DFT results

* AlN, Hf_Al center, charge -1, spin 1, about Cs symmetry, nucleus: Al with 4 N at 1.87 to 1.91 Å, 3.35 Å from the atom with the most spin: HSE06 hybrid DFT (remark: the ground state is unsure; the isotropic part lacks core polarization) ²⁷Al isotropic hyperfine coupling constant 17.9 MHz, ²⁷Al anisotropic hyperfine constant b (A∥ = a + 2b) 0.92 MHz